First-principles data

At the SevenNet-0 (machine-learned potential) level, Ca2ScTaO6 (calcium scandium tantalum oxide) [R-3] shows an elastic constant C44 of 31.57 GPa and a Poisson's ratio (Hill average) of 0.344.

According to PET-OMat-S (machine-learned potential), YSn2N3 [P-3m1] has an elastic constant C44 of 34.27 GPa, a Poisson's ratio (Hill average) of 0.360, a longitudinal speed of sound in a polycrystal of 5.204 km/s, a transverse speed of sound in a polycrystal of 2.431 km/s and an elastic Debye temperature of 332.3 K.